Q: What does scalar-relativistic ωB97M-V give for a pair of neutral B and Zn atoms in vacuum (lowest electronic state found, head-on collision, by centre-of-mass energy) (remark: not checked against measurements)?
A: The internuclear separation at closest approach for E = 1000 eV is 0.3272 angstrom and the internuclear separation at closest approach for E = 3000 eV is 0.2006 angstrom.

Task: estimate the HSE06 on r2SCAN geometries result for a Ga atom (bonded to 4 O at 1.83 to 1.91 Å) in low-density a-InGaZnO4 (ρ = 5.53 g/cm³) (defect-free, quenched sample 5) (remark: such values missed their lab check; a learned potential made the glass).
Answer: ⁷¹Ga C_Q 22.7 MHz

Q: What does GGA-PBEsol give for NbCoSi (Pnma) (r2SCAN structure, axes b < a < c)?
A: The mean Fermi velocity vF is 2.21 ×10⁵ m/s.

Task: estimate the transition-state theory on optB88-vdW//r2SCAN+rVV10 result for the reaction HfCl4 → HfCl3* + Cl* at a full inhibitor layer of isopropanol (bound by iPrOH → C3H7O* + ½ H2; 3.8 per nm²), less one molecule per cell, on clean Ru(0001) surface (1.57 nm² cell, gas at 10 Pa) (remark: not checked against measurements; a higher saddle may lie on the way; no saddle was found; the inhibitors move aside, over an unknown barrier; the product can fall back, so it assumes a further step that takes 1 s; the products lie above the transition state; with estimated vibrations).
Answer: log10 of net reaction events per site per second at 150 °C, disregarding competing reactions -14.2, log10 of net reaction events per site per second at 250 °C, disregarding competing reactions -11.5 and log10 of net reaction events per site per second at 350 °C, disregarding competing reactions -9.6